Calculated properties

crystal & system & method & remark & result \\
\hline
(10-10) surface of AlN with one NH2 group bound to each outermost aluminum atom and one hydrogen atom to each outermost nitrogen atom & N atom (in C3H10AlN2O; bonded to H, N and Al; accepting an H bond from N) of the adsorbed product of the step N-AlMe(OiPr)* + N2H4 → N-Al(OiPr)(NHNH2)* + CH4 (earlier: AlMe2(OiPr) monomer binds at N-H and loses Me as CH4), coverage 1.08 per nm² & r²SCAN+rVV10 & the product may have lower forms & bond length N-H 1.02 Å; bond length N-N 1.44 Å; bond length N-Al 1.87 Å; hydrogen-bond length from H to its acceptor (accepted from N) 2.31 Å; height above the adsorbate-free surface's top heavy atom 1.2 Å \\
hydroxylated m-ZrO2(-111) slab with 4.5 bridge-bonded OH per nm² of surface & N atom (bonded to H, C and N; donating an H bond to O) of intact adsorbed 1,2,4-triazole, coverage 0.75 per nm² & r²SCAN+rVV10 & - & bond length N-H 1.04 Å; bond length N-C 1.34 Å; bond length N-N 1.35 Å; hydrogen-bond length from H to its acceptor (donated to O) 1.78 Å; height above the adsorbate-free surface's top heavy atom 1.5 Å \\